Simulation summary

LDA gives monoclinic Al2Ti2C3 (C2/m, No. 12) (remark: doubtful: it includes the strain energy of another functional's geometry) a formation energy per atom of -0.35 eV/atom.